Computed values

Compound; Space group; Theory; Computed band gap [eV]
Ba₃PbZr₂O₉; P-3m1; HSE06 hybrid DFT; 4.40
PbZrSiO₅; C2/c; HSE06 hybrid DFT; 4.68
Y₄Pt₃Sn; Pmm2; r2SCAN meta-GGA; 0.00
SeOF; P1; HSE06 hybrid DFT; 3.30
Sr₄BiAsO; I4mm; GW (G0W0@r²SCAN); 2.15
NiPtTe₂; R3m; HSE06 hybrid DFT; 0.00
Rb2CoI4; P21/m; HSE06 hybrid DFT; 3.38
PbVBr₄; C2/m; HSE06 hybrid DFT; 2.98
CaAl₂SiO₆; Cc; GW (G0W0@r²SCAN); 8.06
Ca₅Al₉; R-3m; r2SCAN meta-GGA; 0.00
IrCu₅Al₆; Immm; r2SCAN meta-GGA; 0.00
Ti₃GeN₂; P6₃/mmc; HSE06 hybrid DFT; 0.00
Y₂Bi₂O₇; Fd-3m; HSE06 hybrid DFT; 0.00
K₃PaNb₂O₉; P-3m1; HSE06 hybrid DFT; 3.66
Cs₂CdSnI₆; Fm-3m; HSE06 hybrid DFT; 1.07
Cs₂CaH₄; I4/mmm; HSE06 hybrid DFT; 4.07